Relaxed structures from a DFT study of atomic Si adsorbed on Ru(0001) precovered with 12.6 Si per nm²

They can include metastable forms and reference structures, such as a clean host or a free molecule. Learned potentials proposed many of the starting structures, and made any amorphous part.

A slab (Ru100Si21), relaxed in rev-vdW-DF2 with the first 50 atoms held:
121
Lattice="13.5531 0 0 -6.7765 11.7373 0 0 0 22.5" pbc="T T F"
Ru 0 1.565 6
Ru 2.711 1.565 6
Ru 5.421 1.565 6
Ru 8.132 1.565 6
Ru 10.842 1.565 6
Ru -1.355 3.912 6
Ru 1.355 3.912 6
Ru 4.066 3.912 6
Ru 6.777 3.912 6
Ru 9.487 3.912 6
Ru -2.711 6.26 6
Ru 0 6.26 6
Ru 2.711 6.26 6
Ru 5.421 6.26 6
Ru 8.132 6.26 6
Ru -4.066 8.607 6
Ru -1.355 8.607 6
Ru 1.355 8.607 6
Ru 4.066 8.607 6
Ru 6.776 8.607 6
Ru -5.421 10.955 6
Ru -2.711 10.955 6
Ru 0 10.955 6
Ru 2.711 10.955 6
Ru 5.421 10.955 6
Ru 1.355 0.782 8.138
Ru 4.066 0.782 8.138
Ru 6.777 0.782 8.138
Ru 9.487 0.782 8.138
Ru 12.198 0.782 8.138
Ru 0 3.13 8.138
Ru 2.711 3.13 8.138
Ru 5.421 3.13 8.138
Ru 8.132 3.13 8.138
Ru 10.843 3.13 8.138
Ru -1.355 5.477 8.138
Ru 1.355 5.477 8.138
Ru 4.066 5.477 8.138
Ru 6.777 5.477 8.138
Ru 9.487 5.477 8.138
Ru -2.711 7.825 8.138
Ru 0 7.825 8.138
Ru 2.711 7.825 8.138
Ru 5.421 7.825 8.138
Ru 8.132 7.825 8.138
Ru -4.066 10.172 8.138
Ru -1.355 10.172 8.138
Ru 1.355 10.172 8.138
Ru 4.066 10.172 8.138
Ru 6.777 10.172 8.138
Ru 0.012 1.564 10.231
Ru 2.711 1.572 10.249
Ru 5.424 1.592 10.231
Ru 8.131 1.57 10.24
Ru 10.838 1.564 10.237
Ru 1.354 3.916 10.245
Ru 4.087 3.892 10.244
Ru 9.487 3.912 10.232
Ru 2.716 6.254 10.226
Ru 8.133 6.257 10.219
Ru -4.059 8.616 10.225
Ru -2.697 10.926 10.243
Ru -0.028 10.933 10.225
Ru 2.727 10.946 10.247
Ru -1.358 3.92 10.251
Ru 6.758 3.897 10.256
Ru -2.705 6.265 10.261
Ru 0.005 6.261 10.262
Ru 5.423 6.252 10.26
Ru -1.361 8.623 10.26
Ru 1.356 8.623 10.252
Ru 4.086 8.624 10.272
Ru 6.756 8.6 10.253
Ru 5.398 10.944 10.254
Ru -5.416 10.959 10.254
Ru 4.08 0.804 12.308
Ru 6.765 0.799 12.298
Ru 9.542 0.807 12.347
Ru 8.144 7.82 12.325
Ru 1.344 0.791 12.395
Ru 12.207 0.783 12.351
Ru 0.024 3.141 12.385
Ru 2.718 3.105 12.368
Ru 8.147 3.072 12.378
Ru 10.815 3.151 12.392
Ru -1.356 5.467 12.418
Ru 1.351 5.494 12.381
Ru 4.089 5.452 12.352
Ru 6.779 5.464 12.364
Ru 9.472 5.479 12.368
Ru -2.769 7.825 12.376
Ru 0.031 7.812 12.401
Ru 2.704 7.814 12.377
Ru -4.077 10.156 12.362
Ru 1.357 10.196 12.353
Ru 6.779 10.165 12.358
Ru 5.402 7.811 12.475
Ru 4.044 10.188 12.732
Ru -1.37 10.169 12.753
Ru 5.441 3.116 12.892
Si 8.003 6.283 14.315
Si -1.347 8.17 14.315
Si 0.337 11.226 14.29
Si -3.06 11.265 14.324
Si 10.938 0.24 14.392
Si 7.081 2.043 14.386
Si 3.81 2.083 14.369
Si 9.576 2.327 14.351
Si 0.252 4.687 14.435
Si 5.548 4.997 14.396
Si -3.045 6.37 14.424
Si 3.751 6.683 14.413
Si 1.276 7.021 14.418
Si 7.06 8.577 14.386
Si 2.288 9.38 14.389
Si -5.436 10.706 14.424
Si -0.12 0.834 14.489
Si 1.42 2.635 14.452
Si -2.079 4.203 14.509
Si 4.727 8.845 14.682
Si -1.352 10.184 15.546

A slab (Ru100Si21), relaxed in rev-vdW-DF2 with the first 50 atoms held:
121
Lattice="13.5531 0 0 -6.7765 11.7373 0 0 0 22.5" pbc="T T F"
Ru 0 1.565 6
Ru 2.711 1.565 6
Ru 5.421 1.565 6
Ru 8.132 1.565 6
Ru 10.842 1.565 6
Ru -1.355 3.912 6
Ru 1.355 3.912 6
Ru 4.066 3.912 6
Ru 6.777 3.912 6
Ru 9.487 3.912 6
Ru -2.711 6.26 6
Ru 0 6.26 6
Ru 2.711 6.26 6
Ru 5.421 6.26 6
Ru 8.132 6.26 6
Ru -4.066 8.607 6
Ru -1.355 8.607 6
Ru 1.355 8.607 6
Ru 4.066 8.607 6
Ru 6.776 8.607 6
Ru -5.421 10.955 6
Ru -2.711 10.955 6
Ru 0 10.955 6
Ru 2.711 10.955 6
Ru 5.421 10.955 6
Ru 1.355 0.782 8.138
Ru 4.066 0.782 8.138
Ru 6.777 0.782 8.138
Ru 9.487 0.782 8.138
Ru 12.198 0.782 8.138
Ru 0 3.13 8.138
Ru 2.711 3.13 8.138
Ru 5.421 3.13 8.138
Ru 8.132 3.13 8.138
Ru 10.843 3.13 8.138
Ru -1.355 5.477 8.138
Ru 1.355 5.477 8.138
Ru 4.066 5.477 8.138
Ru 6.777 5.477 8.138
Ru 9.487 5.477 8.138
Ru -2.711 7.825 8.138
Ru 0 7.825 8.138
Ru 2.711 7.825 8.138
Ru 5.421 7.825 8.138
Ru 8.132 7.825 8.138
Ru -4.066 10.172 8.138
Ru -1.355 10.172 8.138
Ru 1.355 10.172 8.138
Ru 4.066 10.172 8.138
Ru 6.777 10.172 8.138
Ru 0.012 1.563 10.231
Ru 5.426 1.578 10.232
Ru 8.131 1.569 10.245
Ru 10.842 1.568 10.231
Ru -1.355 3.92 10.236
Ru 4.079 3.889 10.25
Ru 9.481 3.911 10.249
Ru 2.699 6.254 10.234
Ru 5.429 6.251 10.242
Ru 8.137 6.253 10.238
Ru -4.057 8.614 10.221
Ru 1.349 8.616 10.238
Ru 4.076 8.616 10.235
Ru 6.775 8.606 10.243
Ru -0.032 10.93 10.242
Ru 2.71 10.949 10.23
Ru 5.418 10.951 10.248
Ru 2.712 1.571 10.255
Ru 1.363 3.937 10.273
Ru 6.768 3.895 10.252
Ru -2.714 6.265 10.264
Ru 0.025 6.273 10.281
Ru -1.351 8.633 10.275
Ru -2.69 10.923 10.257
Ru -5.414 10.95 10.253
Ru 4.07 0.797 12.319
Ru 6.779 0.777 12.325
Ru 4.093 5.45 12.327
Ru 8.128 7.812 12.347
Ru 1.335 0.782 12.378
Ru 9.545 0.782 12.352
Ru 12.216 0.789 12.351
Ru 0.026 3.134 12.355
Ru 2.712 3.105 12.39
Ru 8.143 3.079 12.382
Ru 10.818 3.129 12.372
Ru -1.344 5.446 12.357
Ru 6.779 5.462 12.361
Ru 9.503 5.472 12.423
Ru -2.763 7.803 12.383
Ru 2.752 7.833 12.372
Ru 5.422 7.819 12.366
Ru -4.086 10.147 12.382
Ru 1.353 10.208 12.358
Ru 4.058 10.213 12.431
Ru 6.775 10.165 12.376
Ru 0.044 7.831 12.461
Ru 1.357 5.522 12.584
Ru 5.436 3.103 12.767
Ru -1.392 10.172 12.866
Si 10.921 0.05 14.341
Si 5.426 5.075 14.303
Si 3.095 6.333 14.343
Si 3.712 2.031 14.362
Si 7.156 2.009 14.369
Si 9.616 2.284 14.367
Si 1.278 2.583 14.421
Si -2.534 4.468 14.405
Si -0.12 4.591 14.432
Si 7.742 6.411 14.399
Si -1.455 8.234 14.368
Si 6.722 8.588 14.375
Si 4.184 8.68 14.38
Si 1.752 9.024 14.394
Si -5.426 10.555 14.447
Si -3.011 11.217 14.353
Si 0.264 11.168 14.364
Si -0.113 0.662 14.478
Si -3.447 6.673 14.527
Si 0.642 6.864 14.71
Si 5.436 3.086 15.591

A slab (Ru100Si21), relaxed in rev-vdW-DF2 with the first 50 atoms held:
121
Lattice="13.5531 0 0 -6.7765 11.7373 0 0 0 22.5" pbc="T T F"
Ru 0 1.565 6
Ru 2.711 1.565 6
Ru 5.421 1.565 6
Ru 8.132 1.565 6
Ru 10.842 1.565 6
Ru -1.355 3.912 6
Ru 1.355 3.912 6
Ru 4.066 3.912 6
Ru 6.777 3.912 6
Ru 9.487 3.912 6
Ru -2.711 6.26 6
Ru 0 6.26 6
Ru 2.711 6.26 6
Ru 5.421 6.26 6
Ru 8.132 6.26 6
Ru -4.066 8.607 6
Ru -1.355 8.607 6
Ru 1.355 8.607 6
Ru 4.066 8.607 6
Ru 6.776 8.607 6
Ru -5.421 10.955 6
Ru -2.711 10.955 6
Ru 0 10.955 6
Ru 2.711 10.955 6
Ru 5.421 10.955 6
Ru 1.355 0.782 8.138
Ru 4.066 0.782 8.138
Ru 6.777 0.782 8.138
Ru 9.487 0.782 8.138
Ru 12.198 0.782 8.138
Ru 0 3.13 8.138
Ru 2.711 3.13 8.138
Ru 5.421 3.13 8.138
Ru 8.132 3.13 8.138
Ru 10.843 3.13 8.138
Ru -1.355 5.477 8.138
Ru 1.355 5.477 8.138
Ru 4.066 5.477 8.138
Ru 6.777 5.477 8.138
Ru 9.487 5.477 8.138
Ru -2.711 7.825 8.138
Ru 0 7.825 8.138
Ru 2.711 7.825 8.138
Ru 5.421 7.825 8.138
Ru 8.132 7.825 8.138
Ru -4.066 10.172 8.138
Ru -1.355 10.172 8.138
Ru 1.355 10.172 8.138
Ru 4.066 10.172 8.138
Ru 6.777 10.172 8.138
Ru 0.013 1.56 10.223
Ru 5.421 1.59 10.235
Ru 8.131 1.573 10.243
Ru 10.836 1.565 10.227
Ru -1.355 3.919 10.233
Ru 4.085 3.888 10.244
Ru 6.76 3.894 10.249
Ru 9.48 3.912 10.233
Ru 2.703 6.25 10.227
Ru 5.427 6.249 10.242
Ru 8.135 6.25 10.233
Ru -4.061 8.617 10.232
Ru 4.077 8.618 10.238
Ru 6.772 8.606 10.243
Ru -2.697 10.925 10.25
Ru -0.022 10.93 10.238
Ru 2.714 10.951 10.245
Ru 2.711 1.573 10.253
Ru 1.364 3.936 10.253
Ru -2.716 6.267 10.269
Ru 0.029 6.274 10.292
Ru -1.352 8.624 10.286
Ru 1.35 8.618 10.256
Ru 5.414 10.949 10.252
Ru -5.413 10.951 10.257
Ru 4.074 0.804 12.317
Ru 6.762 0.808 12.303
Ru 12.211 0.794 12.349
Ru 0.027 3.141 12.335
Ru 10.815 3.141 12.35
Ru 4.102 5.443 12.326
Ru 8.125 7.814 12.342
Ru 1.331 0.799 12.379
Ru 9.547 0.8 12.359
Ru 2.717 3.097 12.378
Ru 8.137 3.074 12.383
Ru -1.347 5.441 12.358
Ru 6.76 5.456 12.357
Ru 9.497 5.469 12.416
Ru -2.775 7.803 12.396
Ru 2.754 7.829 12.371
Ru 5.424 7.809 12.367
Ru -4.09 10.144 12.383
Ru 1.364 10.205 12.382
Ru 6.777 10.172 12.387
Ru 0.049 7.822 12.48
Ru 4.064 10.213 12.456
Ru 1.361 5.506 12.562
Ru -1.388 10.167 12.76
Ru 5.43 3.118 12.898
Si 10.918 0.076 14.35
Si 3.139 6.316 14.34
Si 0.305 11.247 14.286
Si -3.095 11.269 14.328
Si 3.784 2.085 14.388
Si 7.071 2.073 14.391
Si 9.582 2.317 14.355
Si 1.319 2.539 14.392
Si -2.482 4.385 14.423
Si -0.102 4.513 14.419
Si 5.434 5.043 14.384
Si 7.788 6.346 14.359
Si -1.442 8.139 14.354
Si 6.76 8.528 14.366
Si 4.213 8.655 14.379
Si 1.77 8.954 14.377
Si -0.125 0.645 14.477
Si -3.396 6.572 14.544
Si -5.463 10.517 14.478
Si 0.691 6.764 14.699
Si -1.381 10.189 15.536

A slab (Ru100Si21), relaxed in rev-vdW-DF2 with the first 50 atoms held:
121
Lattice="13.5531 0 0 -6.7765 11.7373 0 0 0 22.5" pbc="T T F"
Ru 0 1.565 6
Ru 2.711 1.565 6
Ru 5.421 1.565 6
Ru 8.132 1.565 6
Ru 10.842 1.565 6
Ru -1.355 3.912 6
Ru 1.355 3.912 6
Ru 4.066 3.912 6
Ru 6.777 3.912 6
Ru 9.487 3.912 6
Ru -2.711 6.26 6
Ru 0 6.26 6
Ru 2.711 6.26 6
Ru 5.421 6.26 6
Ru 8.132 6.26 6
Ru -4.066 8.607 6
Ru -1.355 8.607 6
Ru 1.355 8.607 6
Ru 4.066 8.607 6
Ru 6.776 8.607 6
Ru -5.421 10.955 6
Ru -2.711 10.955 6
Ru 0 10.955 6
Ru 2.711 10.955 6
Ru 5.421 10.955 6
Ru 1.355 0.782 8.138
Ru 4.066 0.782 8.138
Ru 6.777 0.782 8.138
Ru 9.487 0.782 8.138
Ru 12.198 0.782 8.138
Ru 0 3.13 8.138
Ru 2.711 3.13 8.138
Ru 5.421 3.13 8.138
Ru 8.132 3.13 8.138
Ru 10.843 3.13 8.138
Ru -1.355 5.477 8.138
Ru 1.355 5.477 8.138
Ru 4.066 5.477 8.138
Ru 6.777 5.477 8.138
Ru 9.487 5.477 8.138
Ru -2.711 7.825 8.138
Ru 0 7.825 8.138
Ru 2.711 7.825 8.138
Ru 5.421 7.825 8.138
Ru 8.132 7.825 8.138
Ru -4.066 10.172 8.138
Ru -1.355 10.172 8.138
Ru 1.355 10.172 8.138
Ru 4.066 10.172 8.138
Ru 6.777 10.172 8.138
Ru 2.71 1.572 10.241
Ru 5.425 1.584 10.217
Ru 8.125 1.574 10.228
Ru 10.854 1.567 10.247
Ru 4.088 3.891 10.247
Ru 6.763 3.892 10.246
Ru 9.483 3.911 10.231
Ru 5.434 6.251 10.217
Ru 8.14 6.253 10.207
Ru -4.056 8.614 10.213
Ru -1.37 8.639 10.247
Ru 6.775 8.612 10.233
Ru -2.69 10.923 10.239
Ru -0.03 10.929 10.222
Ru 2.715 10.935 10.248
Ru 0.001 1.565 10.264
Ru -1.352 3.918 10.254
Ru 1.351 3.928 10.279
Ru -2.707 6.261 10.253
Ru 0.016 6.26 10.256
Ru 2.705 6.28 10.259
Ru 1.386 8.604 10.252
Ru 4.051 8.604 10.276
Ru -5.414 10.959 10.26
Ru 5.402 10.956 10.282
Ru 4.072 0.795 12.295
Ru 6.779 0.78 12.291
Ru 9.521 0.804 12.334
Ru 4.142 5.454 12.308
Ru 0.007 7.848 12.326
Ru 5.472 7.776 12.336
Ru 8.139 7.814 12.313
Ru 1.358 0.782 12.395
Ru 12.204 0.774 12.444
Ru 2.726 3.089 12.369
Ru 8.145 3.072 12.372
Ru 0.024 3.156 12.431
Ru 10.818 3.152 12.393
Ru -1.365 5.483 12.4
Ru 6.774 5.461 12.357
Ru 9.475 5.48 12.355
Ru -2.745 7.823 12.367
Ru -4.079 10.144 12.371
Ru 1.342 10.172 12.35
Ru 6.789 10.162 12.378
Ru 1.352 5.494 12.495
Ru 4.045 10.197 12.557
Ru 5.443 3.101 12.816
Ru 2.716 7.813 12.767
Ru -1.387 10.178 12.834
Si 9.557 2.352 14.343
Si 8.028 6.24 14.3
Si 4.576 8.589 14.348
Si -3.002 11.241 14.325
Si 0.227 11.239 14.322
Si 10.81 0.215 14.416
Si 7.043 2.044 14.364
Si 3.87 2.053 14.367
Si 5.502 4.959 14.382
Si 3.102 5.834 14.357
Si -3.021 6.381 14.39
Si 0.721 7.031 14.434
Si -1.402 8.302 14.35
Si 7.011 8.474 14.377
Si -0.047 0.701 14.52
Si 1.458 2.543 14.465
Si -2.038 4.21 14.483
Si 2.4 10.043 14.488
Si -5.384 10.571 14.457
Si 0.298 4.594 14.572
Si 2.664 7.891 15.67
